First-principles data

1. CH4* → CH3* + H* on Ir(111): harmonic transition-state theory on rev-vdW-DF2 (remark: this method missed its lab check on barriers) log10(k1/s⁻¹), forward step, T = 200 °C 5.7, log10(k1/s⁻¹), forward step, T = 300 °C 6.6, log10(k1/s⁻¹), forward step, T = 400 °C 7.2, log10 of the reverse rate constant in s⁻¹ at 300 °C, per site at unit coverages 6.8, log10 of the probability of reaction per surface impingement from the gas at 300 °C -4.9